compound & symmetry & theory & remark & energy of mixing from Sc2GeSe and Al2GeSe in the P4/mmm structure [meV/atom] \\
\hline
ScAl3Ge2Se2 & I4/mmm & SevenNet-0 (machine-learned potential) & doubtful & 71.09 \\